hexagonal Eu3Ni13B2 in P6/mmm, No. 191 by r²SCAN -> energy of formation -0.23 eV per atom
orthorhombic Ta14NbMo in Cmmm, No. 65 by r²SCAN -> permittivity at 633 nm (ε1) -3.0, permittivity at 633 nm (ε2) 9.3